Calculated properties

dissociation of adsorbed CH3OH into adsorbed CH3 and OH on the Si-terminated CoSi2(111) surface by r2SCAN+rVV10//rev-vdW-DF2 (remark: the same calculation in rev-vdW-DF2 missed its lab check) -> ETS − EIS, with the adsorbed reactant as initial state 1.06 eV, ETS relative to the gas-phase reactant 0.36 eV
gas-phase dissociative electron attachment e⁻ + Ir(acac)(CO) → Ir(CO)⁻ + acac, acac: acetylacetonato by B2GP-PLYP-D3(BJ)//ωB97X-D3(BJ) (remark: not checked against measurements) -> thermodynamic energy threshold E_thr at 0 K 2.22 eV